cadmium diarsenide in I4122 by DD-RSH-CAM → calculated widest gap near the Fermi level 0.921 eV, calculated gap between filled and empty levels 0.921 eV [lab value: band gap 1.0 eV (298 K)]
Sr2Ag5Al3 in C222, Ag-site Li (site 4 of 4), 1 in every 15 substituted by DFT-PBEsol → density of states within about 0.4 eV of the Fermi level 0.362 states/eV per atom